Simulation summary

SevenNet-l3i5 (machine-learned potential) gives MgMnCo2Ag2 in P21/m (-1.5% uniaxial strain along [001]) an E_strain of 1.218 meV per atom and a uniaxial tensile stress (negative in compression) of -1.752 GPa. PBE predicts that sodium rhenate(VII) in I41/a has a K0 of 23 GPa.